Simulation summary

Q: What does r²SCAN+rVV10 give for C14H15BrO4S in P-1?
A: The field gradient Vzz (S) is -20.0 ×10²¹ V/m², the field gradient's asymmetry (S) is 0.22, the quadrupole coupling size (S) is 33.6 MHz, the highest NQR line (S) is 16.9 MHz, the field gradient Vzz (Br) is 73.2 ×10²¹ V/m² and the field gradient's asymmetry (Br) is 0.07.

Task: estimate the DFT (r2SCAN) result for AlZr2Sb3 in P-4m2.
Answer: field gradient Vzz (Zr) -1.61 ×10²¹ V/m², field gradient's asymmetry (Zr) 0.98, quadrupole coupling size (Zr) 6.84 MHz, highest NQR line (Zr) 1.82 MHz, field gradient Vzz (Al) -3.57 ×10²¹ V/m² and field gradient's asymmetry (Al) 0.00

Q: What does r²SCAN+rVV10 give for In6BrCl5 in C2/m?
A: The field gradient Vzz (Br) is -9.69 ×10²¹ V/m², the field gradient's asymmetry (Br) is 0.15, the quadrupole coupling size (Br) is 72.4 MHz and the highest NQR line (Br) is 36.3 MHz.

Q: What does r²SCAN+rVV10 give for CdPbSr2Cl8 in P2/m?
A: The field gradient Vzz (Cd) is 2.23 ×10²¹ V/m² and the field gradient's asymmetry (Cd) is 0.42.

Q: What does DFT (r2SCAN) give for Cu2MgSr in Pmmn?
A: The field gradient Vzz (Sr) is -4.23 ×10²¹ V/m², the field gradient's asymmetry (Sr) is 0.53, the quadrupole coupling size (Sr) is 31.2 MHz, the highest NQR line (Sr) is 5.08 MHz, the field gradient Vzz (Mg) is 2.09 ×10²¹ V/m² and the field gradient's asymmetry (Mg) is 0.30.

Q: What does DFT (r2SCAN) give for Bi2Pd6Ca in P-3m1?
A: The field gradient Vzz (Ca) is -1.31 ×10²¹ V/m², the field gradient's asymmetry (Ca) is 0.00, the quadrupole coupling size (Ca) is 1.29 MHz, the highest NQR line (Ca) is 0.277 MHz, the field gradient Vzz (Bi) is 5.89 ×10²¹ V/m² and the field gradient's asymmetry (Bi) is 0.00.

Task: estimate the r²SCAN+U result for PuInMgCl6 in P-31c.
Answer: field gradient Vzz (Mg) -0.065 ×10²¹ V/m², field gradient's asymmetry (Mg) 0.58, quadrupole coupling size (Mg) 0.312 MHz, highest NQR line (Mg) 0.089 MHz, field gradient Vzz (In) -0.94 ×10²¹ V/m² and field gradient's asymmetry (In) 0.27

Task: estimate the DFT (r2SCAN) result for FeAc2N3 in Immm.
Answer: field gradient Vzz (Fe) -3.35 ×10²¹ V/m², field gradient's asymmetry (Fe) 0.00, field gradient Vzz (Ac) -20.1 ×10²¹ V/m² and field gradient's asymmetry (Ac) 0.34

Q: What does DFT (r2SCAN) give for ZnAgCa in Pnma?
A: The field gradient Vzz (Zn) is 2.23 ×10²¹ V/m², the field gradient's asymmetry (Zn) is 0.30, the quadrupole coupling size (Zn) is 6.59 MHz and the highest NQR line (Zn) is 1.94 MHz.

Q: What does r²SCAN+rVV10 give for Hg2CdS3 in Cmc21?
A: The field gradient Vzz (Cd) is -0.093 ×10²¹ V/m² and the field gradient's asymmetry (Cd) is 0.74.

Task: estimate the DFT (r2SCAN) result for SnGa2AuBa in Imm2.
Answer: field gradient Vzz (Ba) 5.61 ×10²¹ V/m², field gradient's asymmetry (Ba) 0.27, quadrupole coupling size (Ba) 32.0 MHz, highest NQR line (Ba) 16.2 MHz, field gradient Vzz (Sn) -12.2 ×10²¹ V/m² and field gradient's asymmetry (Sn) 0.20

Task: estimate the r²SCAN+rVV10 result for IrAg3Br8 in R-3m.
Answer: field gradient Vzz (Ag) -2.20 ×10²¹ V/m² and field gradient's asymmetry (Ag) 0.83

Q: What does DFT (r2SCAN) give for Cu2Ni2Sr3As4 in P-3m1?
A: The field gradient Vzz (Ni) is 4.11 ×10²¹ V/m², the field gradient's asymmetry (Ni) is 0.00, the quadrupole coupling size (Ni) is 16.1 MHz, the highest NQR line (Ni) is 8.06 MHz, the field gradient Vzz (Cu) is 10.1 ×10²¹ V/m² and the field gradient's asymmetry (Cu) is 0.00.

Task: estimate the DFT (r2SCAN) result for MoCrAl in I4mm.
Answer: field gradient Vzz (Mo) 0.41 ×10²¹ V/m², field gradient's asymmetry (Mo) 0.00, quadrupole coupling size (Mo) 0.218 MHz, highest NQR line (Mo) 0.066 MHz, field gradient Vzz (Cr) -1.74 ×10²¹ V/m² and field gradient's asymmetry (Cr) 0.00

Task: estimate the DFT (r2SCAN) result for CaAgMgF6 in P42nm.
Answer: field gradient Vzz (Ag) 27.4 ×10²¹ V/m², field gradient's asymmetry (Ag) 0.20, field gradient Vzz (Ca) 2.95 ×10²¹ V/m², field gradient's asymmetry (Ca) 0.91, quadrupole coupling size (Ca) 2.91 MHz and highest NQR line (Ca) 0.569 MHz

Task: estimate the DFT (r2SCAN) result for ZnCu4Ge in Cmcm.
Answer: field gradient Vzz (Zn) -5.28 ×10²¹ V/m², field gradient's asymmetry (Zn) 0.82, quadrupole coupling size (Zn) 15.6 MHz, highest NQR line (Zn) 4.24 MHz, field gradient Vzz (Ge) 6.28 ×10²¹ V/m² and field gradient's asymmetry (Ge) 0.58